Calculated properties

Q: What does GFN1-xTB (tight binding) give for monoclinic ordered InP0.25As0.75 (Cm)?
A: The V/N is 27.7 A^3/atom.

Task: estimate the DFT (PBE) result for PtNi2 (I4/mmm) (+1.6% uniaxial strain along [110], other dimensions held).
Answer: mean NN distance 2.530 Å, distance from nickel to the closest atom in its first coordination shell 2.475 Å and longest Ni bond length in the first coordination shell 2.704 Å